According to DD-PBE0 on HSE06 geometries, a K_Ga center in beta-Ga2O3 (charge -1, spin 1/2, on the Ga site with 6 O at a mean 2.00 Å, about C1 symmetry, nucleus: Ga with 4 O at 1.83 to 1.85 Å, 2.91 Å from the atom with the most spin) (remark: this charge is never the stable one; the isotropic part lacks core polarization) has an isotropic hf interaction constant a of ⁶⁹Ga of -12.9 MHz and a dipolar hyperfine coupling T(⁶⁹Ga) (A∥ = A_iso + 2T) of 0.43 MHz.
At the PBEsol on HSE06 geometries level, N on As's site next to Se on As's site in zinc-blende GaAs [F-43m] (charge 0, spin 1/2, about Cs symmetry, nucleus: Ga with 1 N at 2.06 Å and 3 As at 2.50 to 2.52 Å, 3.36 Å from the atom with the most spin, mean of 2 alike) (remark: this charge is never the stable one; the cell is far too small for this state; the isotropic part lacks core polarization) shows an isotropic hf interaction constant a of ⁶⁹Ga of 362 MHz and a dipolar hyperfine coupling T(⁶⁹Ga) (A∥ = A_iso + 2T) of 2.82 MHz.
At the DD-PBE0 on HSE06 geometries level, the Li_Ga–Fe_Ga pair in wurtzite GaN (charge 0, spin 5/2, about C1 symmetry, nucleus: Ga with 4 N at 1.93 to 1.96 Å, 3.2 Å from the atom with the most spin) (remark: the ground state is unsure; may be spin-contaminated; the isotropic part lacks core polarization) shows an isotropic hf interaction constant a of ⁶⁹Ga of 17.5 MHz and a dipolar hyperfine coupling T(⁶⁹Ga) (A∥ = A_iso + 2T) of 1.92 MHz.
According to DD-PBE0 on HSE06 geometries, the Hf_Al–Ga_Al pair in 2H-AlN (charge 0, spin 1/2, about C1 symmetry, nucleus: Ga with 4 N at 1.93 to 1.95 Å, part of the defect, 3.14 Å from the atom with the most spin) (remark: rough, as it's sensitive to the k-mesh; the isotropic part lacks core polarization) has an isotropic hf interaction constant a of ⁶⁹Ga of -11.4 MHz and a dipolar hyperfine coupling T(⁶⁹Ga) (A∥ = A_iso + 2T) of -0.91 MHz.